DFT results

a-InGaZnO₄, O atom (neighbours Zn at 1.89 Å (which has 3 O), Zn at 1.98 Å (4 O), Zn at 2.00 Å (4 O), Zn at 2.00 Å (4 O)), defect-free, quenched sample 1, 1 eV broadening, energy scale calibrated to ZnO's measured peak by r2SCAN with a full core hole (remark: not checked against measurements; a learned potential made the glass) -> σ_peak (O K-edge absorption, 1st of 3 peaks) 0.90 Mb, σ_peak (O K-edge, 2nd of 3 peaks) 0.92 Mb, O K-edge XANES peak cross-section (peak 3 of 3) 0.38 Mb